Computed values

MgZnO2 (Pm), -1.5% biaxial strain in the (001) plane; GGA-PBE; longest distance from Mg to its first shell of neighbours 1.993 Å; strain normal to the (001) plane 1.540 %